{"formula": "BeGeP2", "sg": "Pna21, No. 33", "xc": "r2SCAN meta-GGA", "density [g/cm3]": 3.40, "energy above the lowest-energy combination of other phases [meV/atom]": 13, "crystal binding energy relative to isolated atoms [eV/atom]": 3.94}
{"formula": "CaFLaO4", "sg": "Cm, No. 8", "xc": "r2SCAN meta-GGA", "density [g/cm3]": 4.96, "energy above the lowest-energy combination of other phases [meV/atom]": 56, "crystal binding energy relative to isolated atoms [eV/atom]": 5.27}
{"formula": "LaZn2PN4", "sg": "I-42m", "xc": "r2SCAN meta-GGA", "density [g/cm3]": 6.20, "energy above the lowest-energy combination of other phases [meV/atom]": -64, "crystal binding energy relative to isolated atoms [eV/atom]": 4.55}
{"formula": "Sc5S4Cl2", "sg": "P3m1", "xc": "r2SCAN meta-GGA", "density [g/cm3]": 3.30, "energy above the lowest-energy combination of other phases [meV/atom]": 17, "crystal binding energy relative to isolated atoms [eV/atom]": 5.29, "density of states at the Fermi energy [per eV per atom]": 0.63}